We ran r2SCAN meta-GGA on diffusion of the N vacancy along the Σ13 (510)[001] symmetric tilt grain boundary in rock-salt TiN (remark: not checked against measurements) and found that its defect segregation energy with respect to bulk TiN (negative = bound) is -0.09 eV.